Calculated properties

r2SCAN+rVV10 gives the reaction Si-CH3 + HBr → Si-Br + CH4 of one molecule with one Si-CH3 bond in organosilicate glass (SiCOH) with two methyl groups to three Si (modelled as Si27C18O45H54) (at one 1.85 Å bond picked for a low transition state, with the attacked Si bonded to 3 O and 1 C, and the leaving C to 3 H and 1 Si at angles of 110°, 111° and 112° to the bond, before the molecule comes) (remark: the glass is a bond-switching model) a QTAIM charge of the attacked Si center of 3.15 e and a Bader charge on the leaving C atom of -0.74 e.
r2SCAN+rVV10 predicts that the reaction Si-Si + HF → Si-F + H-Si of one molecule with one Si-Si bond in amorphous SiOₓ with x = 1.5 (modelled as Si44O66) (at one 2.34 Å bond picked as typical, with the attacked Si bonded to 2 O and 2 Si, and the leaving Si to 4 Si at angles of 96°, 97° and 104° to the bond, with the molecule beside it, before it reacts) (remark: the glass is a bond-switching model) has a QTAIM charge of the attacked Si center of 1.57 e, a Bader charge on the leaving Si atom of 0.28 e, an AIM charge on the fluorine atom from the reactant molecule of -0.82 e and a QTAIM charge of the transferred H atom of 0.74 e.
r2SCAN+rVV10 gives the reaction Si-C + HF → Si-F + H-C of one molecule with one Si-C bond in H-containing amorphous SiOCN (11 at.% H, simulated as Si40O40N18C10H14) (at one 1.84 Å bond picked for a low transition state, with the attacked Si bonded to 2 O, 1 N and 1 C, and the leaving C to 4 Si at angles of 96°, 103° and 119° to the bond, before the molecule comes) (remark: the glass is a bond-switching model) a QTAIM charge of the attacked Si center of 3.12 e and a Bader charge on the leaving C atom of -2.84 e.
r2SCAN+rVV10 predicts that the reaction Si-C + HBr → Si-Br + H-C of one molecule with one Si-C bond in non-crystalline SiCN hydrogenated to 39 at.% H (cell formula Si36N22C28H54) (at one 1.91 Å bond picked as typical, with the attacked Si bonded to 1 N and 3 C, and the leaving C to 4 Si at angles of 99°, 102° and 108° to the bond, before the molecule comes) (remark: the glass is a bond-switching model) has a QTAIM charge of the attacked Si center of 2.85 e and a Bader charge on the leaving C atom of -2.76 e.
r2SCAN+rVV10 gives the reaction Si-H + HF → Si-F + H2 of one molecule with one Si-H bond in non-crystalline SiCN hydrogenated to 21 at.% H (cell formula Si46N32C26H28) (at one 1.49 Å bond picked as typical, with the attacked Si bonded to H at 1.49, N at 1.81, C at 1.94 and C at 2.13 Å, and the leaving H to 1 Si, with the molecule beside it, before it reacts) (remark: the glass is a bond-switching model) a QTAIM charge of the attacked Si center of 2.64 e, a Bader charge on the leaving H atom of -0.67 e, an AIM charge on the fluorine atom from the reactant molecule of -0.79 e and a QTAIM charge of the transferred H atom of 0.62 e.
r2SCAN+rVV10 gives the reaction Si-O + HCl → Si-Cl + H-O of one molecule with one Si-O bond in amorphous Si42C10O64 cell representing H-free SiOC with 9 at.% C (at the saddle point for cleaving one typical 1.67 Å bond of a 131° Si–O–Si bridge, attacked Si center with 3 O and 1 C ligands, leaving O linked to 2 Si) (remark: the glass is a bond-switching model) a QTAIM charge of the attacked Si center of 2.99 e, a Bader charge on the leaving O atom of -1.54 e, an AIM charge on the chlorine atom from the reactant molecule of -0.66 e and a QTAIM charge of the transferred H atom of 0.65 e.
r2SCAN+rVV10 gives the reaction Si-O + HF → Si-F + H-O of one molecule with one Si-O bond in low-density a-SiO2 (in the activated complex for reaction at Si in 4-fold O coordination, cleaving a typical 1.61 Å bond to O that links 2 Si at an angle of 146°) (remark: the glass is a bond-switching model; the attacked bond doesn't fully break) a QTAIM charge of the attacked Si center of 3.26 e, a Bader charge on the leaving O atom of -1.56 e, an AIM charge on the fluorine atom from the reactant molecule of -0.81 e and a QTAIM charge of the transferred H atom of 0.69 e.
r2SCAN+rVV10 gives the reaction Si-C + H2O → Si-OH + H-C of one molecule with one Si-C bond in hydrogenated amorphous silicon carbide (SiC:H) with 42% H (modelled as Si40C44H60) (at one 1.9 Å bond picked as typical, with the attacked Si bonded to 4 C, and the leaving C to 2 H and 2 Si at angles of 106°, 108° and 109° to the bond, at the transition state) (remark: the glass is a bond-switching model) a QTAIM charge of the attacked Si center of 2.66 e, a Bader charge on the leaving C atom of -1.15 e, an AIM charge on the oxygen atom from the reactant molecule of -1.35 e and a QTAIM charge of the transferred H atom of 0.40 e.
r2SCAN+rVV10 predicts that the reaction Si-O + H2O → Si-OH + H-O of one molecule with one Si-O bond in carbon-doped oxide (SiCOH) with one CH3 for every three Si (amorphous Si30C10O55H30 model) (precursor state, intact molecule beside a representative 1.62 Å bond in a 132° Si–O–Si bridge, target Si bound to 4 O, departing O to 2 Si) (remark: the glass is a bond-switching model) has a QTAIM charge of the attacked Si center of 3.27 e, a Bader charge on the leaving O atom of -1.63 e, an AIM charge on the oxygen atom from the reactant molecule of -1.26 e and a QTAIM charge of the transferred H atom of 0.62 e.
r2SCAN+rVV10 gives the reaction Si-O + NH3 → Si-NH2 + H-O of one molecule with one Si-O bond in a-MgSiO3 (at one 1.61 Å bond picked as typical, with the attacked Si bonded to 4 O, and the leaving O to 1 Si and 3 Mg at angles of 82°, 99° and 113° to the bond, at the transition state) (remark: a learned potential made the glass; other bonds change too; the attacked bond doesn't fully break) a QTAIM charge of the attacked Si center of 3.20 e, a Bader charge on the leaving O atom of -1.53 e, an AIM charge on the nitrogen atom from the reactant molecule of -1.57 e and a QTAIM charge of the transferred H atom of 0.56 e.
r2SCAN+rVV10 predicts that the reaction Si-O + HCl → Si-Cl + H-O of one molecule with one Si-O bond in amorphous SiO2 network averaging 1/6 OH group per Si atom (model stoichiometry Si36O75H6) (in the activated complex for reaction at Si in 4-fold O coordination, cleaving a typical 1.64 Å bond to O that links 2 Si at an angle of 132°) (remark: the glass is a bond-switching model; the highest of 2 saddles) has a QTAIM charge of the attacked Si center of 3.24 e, a Bader charge on the leaving O atom of -1.57 e, an AIM charge on the chlorine atom from the reactant molecule of -0.65 e and a QTAIM charge of the transferred H atom of 0.60 e.
r2SCAN+rVV10 predicts that the reaction Si-O + HF → Si-F + H-O of one molecule with one Si-O bond in a-Al2SiO5 (at one 1.7 Å bond picked as typical, with the attacked Si bonded to 4 O, and the leaving O to 2 Si and 1 Al at angles of 92° and 139° to the bond, in the product) (remark: a learned potential made the glass; other bonds change too) has a QTAIM charge of the attacked Si center of 3.24 e, a Bader charge on the leaving O atom of -1.53 e, an AIM charge on the fluorine atom from the reactant molecule of -0.88 e and a QTAIM charge of the transferred H atom of 0.68 e.
r2SCAN+rVV10 predicts that the reaction Si-N + HF → Si-F + H-N of one molecule with one Si-N bond in H-containing amorphous SiBCN (8 at.% H, simulated as Si28B24N54C8H10) (at one 1.8 Å bond picked for a low transition state, with the attacked Si bonded to 3 N and 1 C, and the leaving N to 3 Si at angles of 100° and 107° to the bond, with the molecule beside it, before it reacts) (remark: the glass is a bond-switching model) has a QTAIM charge of the attacked Si center of 2.99 e, a Bader charge on the leaving N atom of -2.20 e, an AIM charge on the fluorine atom from the reactant molecule of -0.82 e and a QTAIM charge of the transferred H atom of 0.70 e.
r2SCAN+rVV10 predicts that the reaction Si-CH3 + H2 → Si-H + CH4 of one molecule with one Si-CH3 bond in amorphous organosilicate dielectric (SiCOH) containing one -CH3 group per silicon atom (simulated as Si22C22O33H66) (one representative bond, no molecule present yet, d(Si–C) = 1.84 Å, attacked Si bound to 3 O + 1 C, leaving C to 3 H + 1 Si, angles to the bond at C = 111°, 111°, 111°) (remark: the glass is a bond-switching model) has a QTAIM charge of the attacked Si center of 3.16 e and a Bader charge on the leaving C atom of -0.76 e.
r2SCAN+rVV10 gives the reaction Si-O + H2O → Si-OH + H-O of one molecule with one Si-O bond in borosilicate glass (Si30B8O72 model, Si:B = 15:4) (precursor state, intact molecule beside a representative 1.63 Å bond in a 124° Si–O–Si bridge, target Si bound to 4 O, departing O to 2 Si) (remark: the glass is a bond-switching model) a QTAIM charge of the attacked Si center of 3.25 e, a Bader charge on the leaving O atom of -1.63 e, an AIM charge on the oxygen atom from the reactant molecule of -1.25 e and a QTAIM charge of the transferred H atom of 0.63 e.
r2SCAN+rVV10 gives the reaction Si-N + NH3 → Si-NH2 + H-N of one molecule with one Si-N bond in amorphous Si2N2O (at one 1.87 Å bond picked for a low product, with the attacked Si bonded to 1 O and 3 N, and the leaving N to 3 Si at angles of 89° and 153° to the bond, at the transition state) (remark: a learned potential made the glass; the highest of 2 saddles) a QTAIM charge of the attacked Si center of 3.12 e, a Bader charge on the leaving N atom of -2.14 e, an AIM charge on the nitrogen atom from the reactant molecule of -1.54 e and a QTAIM charge of the transferred H atom of 0.46 e.